{"formula": "amorphous SiO2 surface model (OH coverage = 4.1 nm⁻²)", "case": "band of the Si-O stretch of O bonded to Hf and Si (mixed with the symmetric Hf-O stretch of O bonded to Hf and Si; the highest in wavenumber of 3 such; one mode per cell) at the reacting site after the step O-H* + (O)2HfCl2* → (O)3HfCl* + HCl (earlier: HfCl4 binds at O-H and loses Cl as HCl, then the grafted group loses Cl as HCl to another O-H), 1.5 nm² surface cell", "xc": "r2SCAN+rVV10", "remark": "not checked against measurements; one small patch, and a learned potential made the glass; the product may have lower forms", "surface-normal component of the infrared intensity per cell [km/mol]": 380}
{"formula": "otherwise hydrogen-covered silicon (110) face", "case": "band of the Si-H stretch of SiH bonded to three Si (mixed with the As-H stretch of AsH2 bonded to Ge; 2 modes per cell) at the reacting site after the step AsH3(g) → AsH2* + H* (at two bonded surface atoms (bare Ge and bare Ge)), 1.3 nm² surface cell", "xc": "DFT-PBEsol", "remark": "not checked against measurements; the product may have lower forms; rough, from few k-points", "absolute IR intensity A per cell (E ∥ surface, both directions summed) [km/mol]": 100}